{"formula": "WGe2", "sg": "I4/mmm, No. 139", "case": "Ge-site Al, 1 of 18 replaced", "xc": "optB86b-vdW", "N(E) within ~0.4 eV of EF [states/eV per atom]": 0.272}
{"formula": "double perovskite Ba2ZnMoO6", "case": "neutral Zn vacancy defect, 40 atoms per supercell", "xc": "LDA", "remark": "doubtful: the moment doesn't fit the electron count, so bands are partly filled on this k-mesh", "total magnetization of the cell [μB]": 1.695, "largest single-site spin moment (m_max) [μB]": 0.150}